Simulation summary

1. HfV$_{3}$P$_{2}$ (hafnium vanadium phosphide) [#107], +0.75% biaxial strain in the (110) plane: r²SCAN volume 14.1 Å³/atom
2. KCO3 [R-3c]: HSE06 lowest optical phonon at the zone centre (negative if imaginary) 64.43 cm⁻¹
3. Ca$_{2}$Ni$_{3}$As (calcium nickel arsenide) [#166]: PBEsol+DMFT largest lasting moment of a d shell in the paramagnet 0.061 μB, largest instantaneous moment of a d shell 0.937 μB, mass enhancement of the quasiparticles 1.255
4. PtSn$_{2}$S$_{5}$Se [#156]: r2SCAN+D3(BJ) volume 22.1 Å³/atom
5. NaAlSe$_{2}$ (sodium aluminum selenide) [#5], +1.2% uniaxial strain along [010]: RS-DDH calculated smallest direct gap 5.087 eV
6. CoCuAl [I4mm], -2.4% uniaxial strain along [110]: PET-OMat-S (machine-learned potential) volume 11.9 Å³/atom
7. orthorhombic InVO$_{4}$, +0.75% biaxial strain in the (100) plane: TASK calculated band gap 4.04 eV
8. intermetallic MgYAuGa [#216], +2% uniaxial strain along [110]: r²SCAN (remark: doubtful) density of states within about 0.2 eV of the Fermi level 0.321 states/eV per atom, mean Fermi velocity 8.720 10⁵ m/s
9. LiTiRuP [F-43m]: LDA (remark: without LO-TO splitting) highest zone-center phonon frequency 468 cm-1
10. Ag2ZnSiO4 [Pc], +3% biaxial strain in the (001) plane, other dimensions held: r²SCAN (remark: without LO-TO splitting) highest zone-center phonon frequency 888 cm-1
11. Y2AgSn [Fm-3m]: PET-OMAD-S (machine-learned potential) bulk modulus 67 GPa
12. Ga$_{2}$AlBSb$_{4}$ [#156], +2% biaxial strain in the (0001) plane: OFR2 volume 26.7 Å³/atom
13. Sn$_{6}$STe$_{5}$ [#164]: r²SCAN (remark: without LO-TO splitting) highest zone-center phonon frequency 182 cm-1
14. trigonal Ge6SSeTe4 [P3m1, trigonal], (0001) in-plane biaxial strain of -3%: rVV10 volume 26.7 Å³/atom
15. CmPd$_{2}$ [#227]: HSE06 (remark: not the ground state; without LO-TO splitting) highest zone-center phonon frequency 250 cm-1
16. ZrPt$_{2}$S$_{5}$Se [#156], on the lattice of TiPt2S5Se: HSE06+D3(BJ) calculated smallest direct gap 1.445 eV
17. ScZn$_{2}$SbS$_{5}$O [#1]: LDA (remark: doubtful) hole mass (harmonic mean over directions) 1.081 m_e
18. tetragonal YNbO$_{4}$: TPSS (remark: doubtful: it includes the strain energy of another functional's geometry) formation energy -3.09 eV/atom
19. Rb2YH5 [I4mm]: r²SCAN (remark: doubtful: it relaxed to a cell whose proportions differ from the given one's by over 8%) hole mass (harmonic mean over directions) 5.755 m_e
20. TaVMoS6 [P3m1]: HSE06+D3(BJ) net magnetic moment 0.11 μB/atom
21. intermetallic WAl$_{2}$ [#63]: HSEsol calculated band gap 0.00 eV
22. AgAlS$_{2}$ (silver aluminum sulfide) [#84]: r²SCAN calculated smallest direct gap 3.371 eV; vs experiment: AgAlS2 (chalcopyrite, I-42d): band gap 3.13 eV
23. intermetallic CdVPd$_{2}$ [#123], on the lattice of MgVPd2: r²SCAN mean distance to the nearest neighbour 2.677 Å, mean distance from the Cd site to its 12 nearest neighbours 2.820 Å
24. NiHgF$_{6}$ (nickel mercury fluoride) [#148]: GGA-PBEsol (remark: doubtful: two programs disagree under PBEsol) hole mass (harmonic mean over directions) 4.095 m_e